We ran HSE06 on HgMoIr2 (P4/mmm) and found that its density of states within about 0.4 eV of the Fermi energy is 0.451 states/eV per atom, its Hill shear modulus is 108.2 GPa, its E_Hill is 282.0 GPa, its second-order elastic constant C11 is 468.5 GPa, its second-order elastic constant C12 is 130.6 GPa and its second-order elastic constant C13 is 154.5 GPa.
When the Se_i (q = 0) defect in Na2CdSiSe4 (I-42m, No. 121) (32-atom cell, from the pure elements) is calculated with r2SCAN, the formation energy E_f is 1.36 eV.
When the (10-11) facet of Pd3S2 (R32, No. 155) (8.7 Å film) is calculated with optB88-vdW (remark: doubtful: it includes the strain energy of another functional's geometry), the specific surface energy is 0.75 J/m2.
When a sheet of HfZrSe2Te2 (Pm) (2 layers) is calculated with HSE06+D3(BJ) (remark: doubtful: this k-mesh is coarse for a metal), the ionization energy is 5.13 eV.
When the (010) facet of PdZn5 (Cmmm, No. 65) (11.5 Å film) is calculated with PBEsol, the WF is 4.49 eV.
When Rb substituting for Ba (14-fold site) in Ba5SnGe2 (Fmmm) (1 in 20) is calculated with BEEF-vdW (remark: doubtful: it includes the strain energy of another functional's geometry), the substitution energy E_sub is 0.79 eV.
We ran LDA on a 2D sheet of NbS2H (R3m, No. 160) (2 layers) and found that its cleavage energy is 0.30 J/m2.
When the Sb_As (q = 0) defect (site 3 of 4) in Ga2AlAs2Sb (Pm, No. 6) (24-atom cell) is calculated with mBJ, the calculated maximum gap around the Fermi energy is 1.014 eV and the calculated occupied-unoccupied gap is 1.014 eV.
We ran PET-OMat-S (machine-learned potential) on MoCo2Al (Fm-3m, No. 225) and found that its Hill shear modulus is 43.91 GPa, its E_Hill is 121.8 GPa, its second-order elastic constant C11 is 189.8 GPa, its second-order elastic constant C12 is 173.0 GPa, its second-order elastic constant C44 is 109.3 GPa and its Poisson's ratio (Hill) is 0.386.
When the (110) facet of MgRhPdZn (F-43m, No. 216) (6.4 Å film) is calculated with r2SCAN, the specific surface energy is 1.59 J/m2.
We ran r2SCAN on Ga substituting for Be (site 1 of 2) in MgBe2Te3 (Cc) (1 in 12) and found that its calculated maximum gap around the Fermi energy is 1.467 eV and its calculated occupied-unoccupied gap is 0.267 eV.
We ran r2SCAN+rVV10 on the (001) facet of TiTa (P4/nmm, No. 129) (19.3 Å film) and found that its calculated E_gap is 0.00 eV.
We ran LDA on a sheet of BiGaSnTe (R3m) (2 layers) and found that its cleavage energy is 0.30 J/m2.
When the P_O defect in ScOF (P41212, No. 92) (1 in 16) is calculated with HSE06, the substitution energy E_sub is 7.60 eV.
We ran LDA on the Ir_Pt defect in Ca3Pt2In3 (P31m, No. 157) (1 in 6) and found that its density of states within about 0.4 eV of the Fermi energy is 0.558 states/eV per atom.
We ran PET-MAD-S 1.6 (machine-learned potential) on YSc2N3 (Cmcm, No. 63) and found that its bulk modulus is 141 GPa.
We ran r2SCAN on Co4Ni3Cu3 (P3m1) and found that its density of states within about 0.4 eV of the Fermi energy is 0.808 states/eV per atom, its electron spin polarization in an energy window around E_F is -63.61 % and its maximum site-projected spin moment is 1.937 μB.
When HfZrPd4In2 (P-6m2, No. 187) is calculated with HSE06, the density of states within about 0.2 eV of the Fermi energy is 0.489 states/eV per atom.
When the Ni_i (q = 0) defect in Ca2CoNi3As4 (P-4m2, No. 115) (30-atom cell) is calculated with PBEsol, the largest atomic shift in the host crystal is 0.360 Å.
When the O_i (q = 0) defect in Ir2HgO6 (P-31m, No. 162) (27-atom cell) is calculated with r2SCAN, the largest atomic shift in the host crystal is 0.773 Å.
We ran r2SCAN+SOC on the (010) facet of Mg2Ir3Zn3 (Amm2, No. 38) (11.8 Å film) and found that its WF is 4.56 eV.
We ran PBEsol on Ag5Cu4 (I4/mmm) and found that its enthalpy of formation is 0.04 eV per atom.
We ran PBEsol+SOC on the (110) facet of NbMnIrAl (F-43m, No. 216) (4.3 Å film) and found that its specific surface energy is 2.41 J/m2.
We ran r2SCAN+SOC on the (100) surface of U2Ru2Sn (P4/mbm) (11.2 Å film) and found that its WF is 3.29 eV.
We ran PBEsol on the (010) facet of AgCuNiSn (P21/m, No. 11) (6.5 Å film) and found that its WF is 4.62 eV.
We ran PET-MAD-S 1.6 (machine-learned potential) on Cd2Sn2P3Sb (C2, No. 5) and found that its enthalpy of formation is -0.13 eV per atom.
When Ba3NiRu2Ir3Sb6 (F222, No. 22) is calculated with BEEF-vdW, the density of states within about 0.4 eV of the Fermi energy is 0.621 states/eV per atom.
When the Zr_V defect in 1T-VSe2 (1 in 9) is calculated with LAK (remark: not the ground state; doubtful), the density of states within about 0.4 eV of the Fermi energy is 0.611 states/eV per atom.
We ran r2SCAN on BaHg2Ga3 (P6/mmm, No. 191) and found that its mean atomic volume is 24.2 A^3/atom.
We ran PBEsol on the Va_Mg (q = 0) defect (site 3 of 3) in ordered Mg2.5Zn0.5Ag2 (P4/mmm, No. 123) (40-atom cell) and found that its density of states within about 0.4 eV of the Fermi energy is 0.287 states/eV per atom.
We ran PBEsol on a film with its surfaces parallel to the (100) planes of La5Ir2Zn5 (about 12 Å thick (on the ordered crystal's own axes), with Sm for the outermost La) and found that its mean nearest-neighbour distance is 2.686 Å and its vertical height h between the lowest and highest atoms is 10.52 Å.
We ran r2SCAN on the (110) facet of Sc2HfIn3 (P4/mmm, No. 123) (8.9 Å film) and found that its WF is 3.79 eV.